r2SCAN on HSE06 geometries gives a carbon divacancy in 4H-silicon carbide (4H polytype, charge -1, spin 1/2, on the quasi-cubic site of C and the quasi-cubic site of C, about C1 symmetry, nucleus: Si with 4 C at 1.88 to 1.89 Å, 3.05 Å from the atom with the most spin) (remark: the isotropic part lacks core polarization) an isotropic hyperfine interaction with the ²⁹Si nucleus of -27.6 MHz and an anisotropic HF interaction constant b for ²⁹Si (defined by A∥ = a + 2b) of -2.33 MHz.
DD-PBE0 on HSE06 geometries gives a defect pair of substitutional gallium and substitutional gallium in silicon-I (charge -1, spin 1/2, about D3d symmetry, nucleus: Si with 4 Si at 2.34 to 2.36 Å, 3.88 Å from the atom with the most spin, mean of 12 alike) (remark: the isotropic part lacks core polarization) an isotropic hyperfine interaction with the ²⁹Si nucleus of 0.91 MHz and an anisotropic HF interaction constant b for ²⁹Si (defined by A∥ = a + 2b) of 0.17 MHz.
HSE gives a defect pair of a nitrogen vacancy and an oxygen dopant on a nitrogen site in β-silicon nitride (P6₃/m) (charge -1, spin 1/2, on the N site with 3 Si at a mean 1.73 Å and the N site with 3 Si at a mean 1.74 Å, about Cs symmetry, nucleus: Si with 3 N at 1.73 to 1.78 Å and 1 Si at 2.33 Å, 2.33 Å from the atom with the most spin, mean of 2 alike) (remark: the isotropic part lacks core polarization) an isotropic hyperfine interaction with the ²⁹Si nucleus of 34.3 MHz and an anisotropic HF interaction constant b for ²⁹Si (defined by A∥ = a + 2b) of -2.95 MHz.
DD-PBE0 on HSE06 geometries predicts that the silver interstitial in quartz (silica) (P3₂21) (charge 0, spin 1/2, about C2 symmetry, nucleus: Si with 4 O at 1.63 to 1.71 Å and 1 Ag at 2.46 Å, 2.46 Å from the atom with the most spin) (remark: this charge is never the stable one; the isotropic part lacks core polarization) has an isotropic hyperfine interaction with the ²⁹Si nucleus of -234 MHz and an anisotropic HF interaction constant b for ²⁹Si (defined by A∥ = a + 2b) of -17.4 MHz.